Computed values

- CsRbO (No. 119), neutral cesium vacancy, -0.5% biaxial strain in the (001) plane, 24-atom supercell: DFT-PBEsol net spin moment of the cell 1 μB, largest spin moment on one atom 0.157 μB
- TaNbO5 (No. 12), neutral oxygen vacancy (site 3 of 4), calculated in a cell of 28 atoms: DFT-PBE (remark: doubtful: the moment doesn't fit the electron count, so bands are partly filled on this k-mesh) net spin moment of the cell 1.754 μB, largest spin moment on one atom 0.413 μB
- HfSnO4 (No. 51), nitrogen atom occupying an oxygen lattice site (next to 1 Hf and 1 Sn), 12.5% N substitution: DFT (LDA) net spin moment of the cell 1 μB, largest spin moment on one atom 0.305 μB
- Ni2SbPS6 (No. 157), copper atom occupying a nickel lattice site, 25% Cu substitution: DFT (LDA) (remark: doubtful) net spin moment of the cell 0.000 μB, largest spin moment on one atom 0.000 μB
- W4S7Se (Cm), neutral W interstitial, 24-atom cell: DFT (LDA) net spin moment of the cell 0.009 μB, largest spin moment on one atom 0.001 μB
- Mg2Zn4Se3Te3 (No. 156), neutral magnesium vacancy (next to 3 Se and 1 Te), calculated in a cell of 36 atoms: DFT-PBEsol (remark: doubtful: the moment doesn't fit the electron count, so bands are partly filled on this k-mesh) net spin moment of the cell 0.691 μB, largest spin moment on one atom 0.085 μB
- AlN, neutral nitrogen vacancy, calculated in a cell of 48 atoms: DFT-PBEsol net spin moment of the cell 1 μB, largest spin moment on one atom 0.042 μB
- CuGaW2O8 (P2), neutral W vacancy (6-fold site), 24-atom cell: DFT (r2SCAN) net spin moment of the cell 2 μB, largest spin moment on one atom 0.866 μB